DFT results

We ran DFT (LDA) on the Mn-Ni-In compound MnNi2In (Fm-3m, no. 225) and found that its theoretical bandgap is 0.00 eV.
We ran DFT-r2SCAN on lanthanum zirconium oxide (La4Zr3O12) (R-3, no. 148) ((10-10)-plane biaxial strain: +1.6%, cell clamped out of plane) and found that its theoretical bandgap is 4.48 eV.